rhombohedral BiS2Sc3Te4 [#160] by r2SCAN+D3(BJ) -> mean electron mass 0.82 electron masses